When KClF (I4/mmm) is calculated with PBEsol+D3(BJ), the energy of formation is -2.2 eV/atom.

We ran r2SCAN on VCo3S4 (P-43m) and found that its energy of formation is -0.5 eV/atom.

When Ca2RhAgGa (Imm2) is calculated with AM05 (remark: doubtful: it includes the strain energy of another functional's geometry), the energy of formation is -0.4 eV/atom.

We ran WC on HfV2Ga4 (I4/mmm) (remark: doubtful: it includes the strain energy of another functional's geometry) and found that its energy of formation is -0.4 eV/atom.

We ran WC on Li2MgGeSe2S2 (C2) and found that its energy of formation is -1.0 eV/atom.

We ran HSE06 on Na2HgSiTe4 (I-42m) and found that its energy of formation is -0.5 eV/atom.

We ran OFR2 on Ti2TaNbC4 (P2/m) and found that its energy of formation is -0.9 eV/atom.

When Mg2Hg2SeTe3 (P-4m2) is calculated with AM05 (remark: doubtful: it includes the strain energy of another functional's geometry), the energy of formation is -0.5 eV/atom.

When Cd3SeSTe (C2221) is calculated with HSE06, the energy of formation is -0.7 eV/atom.

When LiGaO2 (I-42d) is calculated with RPA@r2SCAN, the energy of formation is -2.3 eV/atom.

When Sn2O (P-3m1) is calculated with HSE06, the energy of formation is -0.3 eV/atom.

When antiperovskite La3InO is calculated with r2SCAN+D4, the energy of formation is -1.6 eV/atom.

We ran r2SCAN+D3(BJ)-ATM on PbCl2-type calcium chloride (remark: doubtful: it includes the strain energy of another functional's geometry) and found that its energy of formation is -2.8 eV/atom. Experimentally, CaCl2 (Pnnm) has a formation enthalpy of -795 kJ/mol, or -2.747 eV/atom (298.15 K).

When Sn3WS6Se2 (P3m1) is calculated with optB86b-vdW (remark: doubtful: it includes the strain energy of another functional's geometry), the energy of formation is -0.4 eV/atom.

When Nb6PtAg (Pm-3) is calculated with r2SCAN, the energy of formation is -0.1 eV/atom.

We ran PET-OMat-S (machine-learned potential) on Li2In2SeS3 (C2) and found that its energy of formation is -0.9 eV/atom.